Calculated properties

Co/Si-terminated CoSi(100) with one Si atom in the outermost plane replaced by Nb was studied in BEEF-vdW on rescaled rev-vdW-DF2 geometries (remark: the same calculation in rev-vdW-DF2 missed its lab check on pure metals; the clean slab may be magnetic), where its substitution energy (Nb taken from solid Nb, Si returned to solid Si) equals 1.02 eV.
B substituting for one Ti atom at a depth of 4.7 Å in Si-terminated C54 TiSi2(111) (c > b > a cell setting, B does not stay on the site when relaxed) was studied in BEEF-vdW on rescaled rev-vdW-DF2 geometries (remark: the same calculation in rev-vdW-DF2 missed its lab check on pure metals; the clean surface is partly reconstructed; metastable, as the impurity lies lower away from the site), where its substitution energy (B taken from gaseous BH3 minus 3/2 H2, Ti returned to solid Ti) equals 3.93 eV.
substitutional aluminum on an tantalum site in a-Ta50Si20N30 (site-averaged) was studied in RPBE on r2SCAN geometries (remark: not checked against measurements; a learned potential made the glass), where its substitution energy (against bulk Al and bulk Ta) equals 0.78 eV.
one magnesium atom incorporated in delta-phase Ni2Si at the silicon lattice site 3.5 Å below the (100) surface terminated by nickel (axis convention b < a < c) was studied in BEEF-vdW on rescaled rev-vdW-DF2 geometries (remark: the same calculation in rev-vdW-DF2 missed its lab check on pure metals; the clean slab may be magnetic), where its substitution energy (Mg taken from solid Mg, Si returned to solid Si) equals 1.32 eV.
the Si-terminated TaSi2(10-12) slab with As substituted at one Si site 4.2 Å below the surface was studied in BEEF-vdW on rescaled rev-vdW-DF2 geometries (remark: the same calculation in rev-vdW-DF2 missed its lab check on pure metals), where its substitution energy (As taken from gaseous AsH3 minus 3/2 H2, Si returned to solid Si) equals -0.12 eV.
Zn in place of one Ru atom 4.3 Å below the Al-terminated RuAl(100) surface was studied in r2SCAN+rVV10 on rescaled rev-vdW-DF2 geometries (remark: the same calculation in rev-vdW-DF2 missed its lab check on pure metals), where its substitution energy (Zn taken from solid Zn, Ru returned to solid Ru) equals 0.29 eV.
F in place of one N atom in the top plane of the N-terminated ε-TaN(10-11) surface was studied in r2SCAN+rVV10 on rescaled rev-vdW-DF2 geometries (remark: the same calculation in rev-vdW-DF2 missed its lab check on pure metals; metastable, as the impurity lies lower away from the site), where its substitution energy (F taken from gaseous HF minus ½ H2, N returned to gaseous NH3 minus 3/2 H2) equals 0.53 eV and its segregation energy (from the like site 4.8 Å deep, negative if this site is favored) equals -3.02 eV.
a single substitutional Si impurity in the surface plane of Pt(111) was studied in BEEF-vdW on rescaled rev-vdW-DF2 geometries (remark: the same calculation in rev-vdW-DF2 missed its lab check on pure metals), where its substitution energy (Si taken from solid Si, Pt returned to solid Pt) equals -1.40 eV and its segregation energy (from the like site 4.6 Å deep, negative if this site is favored) equals -0.12 eV.
a single Ag-for-Mo substitution 2.4 Å under the terminating Si plane of Mo3Si(110) was studied in BEEF-vdW on rescaled rev-vdW-DF2 geometries (remark: the same calculation in rev-vdW-DF2 missed its lab check on pure metals), where its substitution energy (Ag taken from solid Ag, Mo returned to solid Mo) equals 2.63 eV and its segregation energy (from the like site 4.1 Å deep, negative if this site is favored) equals -0.28 eV.
a single nitrogen atom substituted into the copper lattice 4.1 Å beneath the (111) face (nitrogen relaxes away from the ideal site) was studied in BEEF-vdW on rescaled rev-vdW-DF2 geometries (remark: the same calculation in rev-vdW-DF2 missed its lab check on pure metals), where its substitution energy (N taken from gaseous NH3 minus 3/2 H2, Cu returned to solid Cu) equals 3.55 eV.
Br in place of one Mo atom 4.6 Å below the Mo(100) surface was studied in r2SCAN+rVV10 on rescaled rev-vdW-DF2 geometries (remark: the same calculation in rev-vdW-DF2 missed its lab check on pure metals), where its substitution energy (Br taken from gaseous HBr minus ½ H2, Mo returned to solid Mo) equals 4.43 eV.
Within rev-vdW-DF2, substitutional Ru at the Mo site 4.6 Å below the Si-terminated (10-11) surface of hexagonal MoSi2 (remark: this method missed its lab check on pure metals) is found to have a substitution energy (Ru taken from solid Ru, Mo returned to solid Mo) of 0.20 eV.
Sb substituting for one Si atom 2.1 Å beneath the Ru/Si-terminated (110) surface of CsCl-type RuSi was studied in rev-vdW-DF2 (remark: this method missed its lab check on pure metals), where its substitution energy (Sb taken from gaseous SbH3 minus 3/2 H2, Si returned to solid Si) equals 0.94 eV and its segregation energy (from the like site 4.2 Å deep, negative if this site is favored) equals -0.08 eV.
Within rev-vdW-DF2, the F_Ni defect 1.7 Å beneath the Ni/Si-terminated (111) surface of NiSi (b < a < c setting, F relaxes off-site) (remark: this method missed its lab check on pure metals; metastable, as the impurity lies over 1 eV lower away from the site) is found to have a substitution energy (F taken from gaseous HF minus ½ H2, Ni returned to ferromagnetic solid Ni) of 2.85 eV and a segregation energy (from the like site 4.0 Å deep, negative if this site is favored) of -0.20 eV.
Within PBEsol on r2SCAN geometries, substitutional lithium on an tungsten site in a-W2N (site-averaged) (remark: not checked against measurements; a learned potential made the glass) is found to have a substitution energy (against bulk Li and bulk W) of 0.57 eV.
Within RPBE on rescaled rev-vdW-DF2 geometries, B in place of one Ni atom 3.4 Å below the ferromagnetic Ni(100) surface (remark: the same calculation in rev-vdW-DF2 missed its lab check on pure metals) is found to have a substitution energy (B taken from gaseous BH3 minus 3/2 H2, Ni returned to ferromagnetic solid Ni) of -0.03 eV and a segregation energy (from the like site 5.2 Å deep, negative if this site is favored) of 0.03 eV.
Within rev-vdW-DF2, a single O-for-Nb substitution 1.2 Å under the terminating Si plane of NbSi2(10-12) (oxygen relaxes away from the ideal site) (remark: this method missed its lab check on pure metals) is found to have a substitution energy (O taken from gaseous H2O minus H2, Nb returned to solid Nb) of 1.57 eV and a segregation energy (from the like site 4.1 Å deep, negative if this site is favored) of -2.44 eV.
the Ga_Al defect 2.5 Å beneath the Al/Sc-terminated (111) surface of Al3Sc was studied in r2SCAN+rVV10 on rescaled rev-vdW-DF2 geometries (remark: the same calculation in rev-vdW-DF2 missed its lab check on pure metals), where its substitution energy (Ga taken from gaseous GaH3 minus 3/2 H2, Al returned to solid Al) equals -1.69 eV and its segregation energy (from the like site 4.9 Å deep, negative if this site is favored) equals -0.02 eV.
Within r2SCAN+rVV10 on rescaled rev-vdW-DF2 geometries, Si in place of one W atom 5.1 Å below the Si-terminated tetragonal WSi2(112) surface (remark: the same calculation in rev-vdW-DF2 missed its lab check on pure metals) is found to have a substitution energy (Si taken from solid Si, W returned to solid W) of 4.02 eV.
substitutional indium on an titanium site in a-Ti42C17N41 (site-averaged) was studied in r2SCAN (remark: not checked against measurements; a learned potential made the glass), where its substitution energy (against bulk In and bulk Ti) equals 5.07 eV.
Pt_Rh in the first atomic plane of stepped Rh(211) was studied in r2SCAN+rVV10 on rescaled rev-vdW-DF2 geometries (remark: the same calculation in rev-vdW-DF2 missed its lab check on pure metals; the slab may have a lower magnetic state), where its substitution energy (Pt taken from solid Pt, Rh returned to solid Rh) equals -0.50 eV and its segregation energy (from the like site 4.5 Å deep, negative if this site is favored) equals -0.42 eV.
Within rev-vdW-DF2, Zn substituting for one Ru atom 3.9 Å beneath the stepped Ru(10-15) surface (remark: this method missed its lab check on pure metals) is found to have a substitution energy (Zn taken from solid Zn, Ru returned to solid Ru) of 0.43 eV.
the CoAl(110) slab with one Sn atom substituted at the Co site 0.2 Å below its Al/Co-terminated surface (tin relaxes away from the ideal site) was studied in BEEF-vdW on rescaled rev-vdW-DF2 geometries (remark: the same calculation in rev-vdW-DF2 missed its lab check on pure metals; metastable, as the impurity lies lower away from the site), where its substitution energy (Sn taken from solid α-Sn, Co returned to ferromagnetic solid Co) equals 0.10 eV and its segregation energy (from the like site 4.1 Å deep, negative if this site is favored) equals -3.94 eV.
Within RPBE on rescaled rev-vdW-DF2 geometries, a single aluminum atom substituted into the palladium lattice 3.9 Å beneath the (100) face (remark: the same calculation in rev-vdW-DF2 missed its lab check on pure metals) is found to have a substitution energy (Al taken from solid Al, Pd returned to solid Pd) of -2.77 eV.